| Compound | Symmetry | Case | Functional | Vacuum work function [eV] |
|---|---|---|---|---|
| (110) Ti2TaSn surface | No. 123 | d_slab = 9.6 Å | mBEEF | 4.5 |